Simulation summary

amorphous InGaZnO_x (In/Ga/Zn molar ratio 2/1/1), O atom (of those within 4 Å) whose 1s level changes most at an O vacancy holding one H (charge +1) by r²SCAN ΔSCF (remark: not checked against measurements; a learned potential made the glass; some sites include a lasting rearrangement of the glass) => dispersion (1 s.d.) of oxygen 1s core-level shifts among 20 sites 0.36 eV
amorphous In-Ga oxide (In:Ga = 1:2), O atom (of those within 4 Å) whose 1s level changes most at an O vacancy holding one H (charge -1; with two electrons trapped on metals) by HSE06 ΔSCF on r²SCAN geometries (remark: not checked against measurements; a learned potential made the glass; some sites may ionize in a larger cell; most sites are probably less stable than at charge +1) => dispersion (1 s.d.) of oxygen 1s core-level shifts among 5 sites 0.46 eV
amorphous Ga-Zn oxide (Ga:Zn = 1:1), O atom (of those within 4 Å) whose 1s level changes most at an O vacancy holding one H (charge -1; with two electrons trapped on metals) by r²SCAN ΔSCF (remark: not checked against measurements; a learned potential made the glass; most sites are probably less stable than at charge +1) => dispersion (1 s.d.) of oxygen 1s core-level shifts among 6 sites 0.61 eV
amorphous InGaZnO_x (In/Ga/Zn molar ratio 1/4/1), O atom (of those within 4 Å) whose 1s level changes most at interstitial H (charge -1) by r²SCAN ΔSCF (remark: not checked against measurements; a learned potential made the glass; some sites include a lasting rearrangement of the glass; most sites probably have a lower form) => dispersion (1 s.d.) of oxygen 1s core-level shifts among 8 sites 0.51 eV
amorphous indium-gallium oxide (2:1 In:Ga), O atom (of those within 4 Å) whose 1s level changes most at an O vacancy holding one H (charge +1) by LAK ΔSCF on r²SCAN geometries (remark: not checked against measurements; a learned potential made the glass; some sites include a lasting rearrangement of the glass) => dispersion (1 s.d.) of oxygen 1s core-level shifts among 5 sites 0.42 eV
amorphous indium-gallium oxide (3:1 In:Ga), O atom (of those within 4 Å) whose 1s level changes most at an O vacancy holding one H (charge +1) by HSE06 ΔSCF on r²SCAN geometries (remark: not checked against measurements; a learned potential made the glass; some sites include a lasting rearrangement of the glass) => dispersion (1 s.d.) of oxygen 1s core-level shifts among 12 sites 0.33 eV
amorphous InGaZnO_x (In/Ga/Zn molar ratio 5/1/6), O atom (of those within 4 Å) whose 1s level changes most at interstitial H (charge -1) by r²SCAN ΔSCF (remark: not checked against measurements; a learned potential made the glass; some sites include a lasting rearrangement of the glass; most sites probably have a lower form) => dispersion (1 s.d.) of oxygen 1s core-level shifts among 16 sites 0.39 eV
amorphous InGaZnO_x (In/Ga/Zn molar ratio 1/3/6), O atom (of those within 4 Å) whose 1s level changes most at an O vacancy holding one H (charge +1) by LAK ΔSCF on r²SCAN geometries (remark: not checked against measurements; a learned potential made the glass; some sites include a lasting rearrangement of the glass) => dispersion (1 s.d.) of oxygen 1s core-level shifts among 12 sites 0.42 eV